First-principles data

- m-HfO2, interstitial silver atom, charge +2, spin 1/2, about Ci symmetry, nucleus: Ag with 4 O at 2.07 Å and 2 Hf at 2.59 Å, part of the defect and with the most spin: DD-PBE0 on HSE06 geometries (remark: transition-metal guests' couplings missed their lab check; the orbital term is left out, and may be large) axial ¹⁰⁷Ag hyperfine coupling b (A∥ = a + 2b) 29.5 MHz